{"formula": "RuMnW₂", "sg": "No. 225", "xc": "HSE12", "remark": "doubtful: the cell isn't fully relaxed", "density of states within about 0.2 eV of the Fermi level [states/eV per atom]": 0.689, "spin polarisation near the Fermi level [%]": 39.61, "largest spin moment on one atom [μB]": 3.698}
{"formula": "SnInAg₂Ba", "sg": "No. 44", "xc": "r²SCAN-L", "density of states within about 0.2 eV of the Fermi level [states/eV per atom]": 0.455}
{"formula": "D019 SnFe₃", "case": "uniaxial strain ∥ [11̄00]: -1%", "xc": "HSE12", "density of states within about 0.2 eV of the Fermi level [states/eV per atom]": 0.267, "spin polarisation near the Fermi level [%]": -18.53, "largest spin moment on one atom [μB]": 3.164, "experiment": "unstrained SnFe3 (D0_19, P63/mmc): ordered moment 2.27 μB (for Fe, 77 K)"}
{"formula": "CmNi₂", "sg": "No. 227", "xc": "r²SCAN", "density of states within about 0.2 eV of the Fermi level [states/eV per atom]": 0.447, "largest spin moment on one atom [μB]": 6.697}
{"formula": "Zr4AgGa", "sg": "I422", "case": "-2.4% uniaxial strain along [100], other dimensions held", "xc": "GGA-PBEsol", "density of states within about 0.2 eV of the Fermi level [states/eV per atom]": 1.076, "energy relative to the unstrained cell [meV/atom]": 6.050, "uniaxial stress, positive in tension [GPa]": -4.066}
{"formula": "InZr₃B", "sg": "No. 221", "xc": "r²SCAN", "density of states within about 0.2 eV of the Fermi level [states/eV per atom]": 0.537, "Drude plasma energy (mean over directions) [eV]": 3.404, "resistivity times mean free path, ρλ (mean over directions) [10⁻¹⁶ Ω m²]": 17.42}
{"formula": "PbZnCu₂S₄", "sg": "No. 121", "xc": "r²SCAN", "density of states within about 0.2 eV of the Fermi level [states/eV per atom]": 0.264}
{"formula": "Mo₂TiSiC₄", "sg": "No. 156", "xc": "optB86b-vdW", "density of states within about 0.2 eV of the Fermi level [states/eV per atom]": 0.450}
{"formula": "NiSrBr₆", "sg": "No. 166", "case": "same cell size and shape as RaNiBr₆", "xc": "MVS", "density of states within about 0.2 eV of the Fermi level [states/eV per atom]": 0.438}
{"formula": "RhIrScMg", "sg": "No. 216", "xc": "r²SCAN+SOC", "density of states within about 0.2 eV of the Fermi level [states/eV per atom]": 0.395}
{"formula": "CdSc2Ag", "sg": "P4/mmm", "xc": "HSE", "density of states within about 0.2 eV of the Fermi level [states/eV per atom]": 0.524, "mean Fermi velocity [10⁵ m/s]": 5.765}
{"formula": "α-diplatinum silicide", "case": "uniaxial strain ∥ [001]: +2%", "xc": "GGA-PBEsol", "density of states within about 0.2 eV of the Fermi level [states/eV per atom]": 0.243, "mean Fermi velocity [10⁵ m/s]": 10.92, "Drude plasma energy (mean over directions) [eV]": 7.313, "Drude plasma energy (in the basal plane) [eV]": 6.133, "Drude plasma energy (along c) [eV]": 9.230, "resistivity times mean free path, ρλ (mean over directions) [10⁻¹⁶ Ω m²]": 10.96}
{"formula": "delta-Al₃Pd₂", "sg": "No. 164", "xc": "HSE", "density of states within about 0.2 eV of the Fermi level [states/eV per atom]": 0.206}
{"formula": "TiZrSi₄", "sg": "No. 12", "xc": "HISS", "density of states within about 0.2 eV of the Fermi level [states/eV per atom]": 0.343}
{"formula": "AlRuMg₂", "sg": "No. 194", "xc": "r²SCAN", "density of states within about 0.2 eV of the Fermi level [states/eV per atom]": 0.441}
{"formula": "A15 vanadium-gallium", "xc": "LDA (VWN)", "density of states within about 0.2 eV of the Fermi level [states/eV per atom]": 1.875}